* O at a regular As–As bond near the interface of Al<sub>2</sub>O<sub>3</sub> on In<sub>0.5</sub>Ga<sub>0.5</sub>As(001) with an As-terminated surface, interface 1 (Al<sub>2</sub>O<sub>3</sub> on the upper As-terminated In<sub>0.5</sub>Ga<sub>0.5</sub>As(001) face), 1.2 Å into the In<sub>0.5</sub>Ga<sub>0.5</sub>As: HSE06 (remark: one site in one model; the passivant doesn't stay bonded at the defect; this method missed its lab check) isotropic 75As hyperfine splitting constant of the atom bearing the most spin density, in the -1 charge state 162.2 MHz